DFT results

When the gas-phase reaction between SiCl4 and CH3 yielding SiCl3 and CH3Cl by abstraction is calculated with PW6B95-D3(BJ)//ωB97X-D3(BJ) (remark: the same calculation in ωB97M-V missed its lab check on activation energies), the ΔH‡ (298 K, doublet path, vs. separated reactants) is 113.0 kJ mol⁻¹.
We ran ωB97M-V//PBE0-D3(BJ) on the gas-phase reaction As(NMe2)3 + NH3 → As(NH2)(NMe2)2 + HNMe2 (remark: not checked against measurements; the barrier from the reactants' complex may be much higher) and found that its ΔH^‡ at 298 K for one step, referenced to isolated reactants is 133.3 kJ mol⁻¹, its one-step Gibbs activation energy at 298 K and 1 bar with respect to the free reactants is 181 kJ mol⁻¹, its one-step Gibbs activation energy at 500 K and 1 bar with respect to the free reactants is 213 kJ mol⁻¹ and its one-step Gibbs activation energy at 700 K and 1 bar with respect to the free reactants is 244 kJ mol⁻¹.